First-principles data

ordered MoSe0.5Te1.5 (space group P3m1), P3m1 chemical order, 20% hetero-pairs; DFT-LDA (remark: doubtful: it includes the strain energy of another functional's geometry); energy relative to the P-3m1 ordering with 20% unlike pairs -1.283 meV atom⁻¹